Computed values

TaNbAsP (Cm), +1.2% uniaxial strain along [010] by SevenNet-l3i5 (machine-learned potential) → energy difference ΔE with respect to the unstrained lattice 1.424 meV atom⁻¹, σ_uniaxial (tensile > 0) 2.244 GPa
HfZrO4 (P-4m2), +2.4% shear strain between [001] and [110] by r2SCAN → calculated band gap 4.84 eV